Simulation summary

Q: What does r2SCAN give for Be2SrAs2 (P-3m1, trigonal)?
A: The dominant Raman peak position (shifts > 50 cm⁻¹) is 388 cm^-1, the absolute Raman efficiency of the dominant line at wavenumbers greater than 50 cm⁻¹ is 3312.9 10⁻⁹ per cm and steradian, the total Raman scattering efficiency above 50 cm⁻¹ (excluding LO modes) is 6652.7 10⁻⁹ per cm and steradian, the area of the most intense Raman band as a percentage of the total spectral area is 50 % and the maximum zone-center phonon frequency without the nonanalytic correction is 473 cm^-1.

Task: estimate the r2SCAN+rVV10 result for LiUO5B (P1, triclinic).
Answer: dominant Raman peak position (shifts > 50 cm⁻¹) 780 cm^-1, absolute Raman efficiency of the dominant line at wavenumbers greater than 50 cm⁻¹ 625.3 10⁻⁹ per cm and steradian, total Raman scattering efficiency above 50 cm⁻¹ (excluding LO modes) 1237.2 10⁻⁹ per cm and steradian, integrated intensity of the strongest Raman peak relative to the total above 50 cm⁻¹ (LO modes excluded) 51 % and maximum zone-center phonon frequency without the nonanalytic correction 1342 cm^-1

Q: What does r2SCAN give for ordered BaHf0.5Ti0.5O3 (Fm-3m, cubic)?
A: The dominant Raman peak position (shifts > 50 cm⁻¹) is 786 cm^-1, the absolute Raman efficiency of the dominant line at wavenumbers greater than 50 cm⁻¹ is 61.5 10⁻⁹ per cm and steradian, the total Raman scattering efficiency above 50 cm⁻¹ (excluding LO modes) is 101.9 10⁻⁹ per cm and steradian, the integrated intensity of the strongest Raman peak relative to the total above 50 cm⁻¹ (LO modes excluded) is 60 % and the maximum zone-center phonon frequency without the nonanalytic correction is 786 cm^-1.

Q: What does r2SCAN give for Cs2ZrSeCl4 (P4mm)?
A: The dominant Raman peak position (shifts > 50 cm⁻¹) is 76 cm^-1, the absolute Raman efficiency of the dominant line at wavenumbers greater than 50 cm⁻¹ is 2088.1 10⁻⁹ per cm and steradian, the total Raman scattering efficiency above 50 cm⁻¹ (excluding LO modes) is 7494.9 10⁻⁹ per cm and steradian, the integrated intensity of the strongest Raman peak relative to the total above 50 cm⁻¹ (LO modes excluded) is 28 % and the maximum zone-center phonon frequency without the nonanalytic correction is 282 cm^-1.